r²SCAN+rVV10 run on hexagonal Rh₂Sr₂Br [P6₃/mmc] finished: mean Bader basin volume (Sr) = 20.4 Å³, mean Bader basin volume (Rh) = 26.7 Å³, mean Bader basin volume (Br) = 41.9 Å³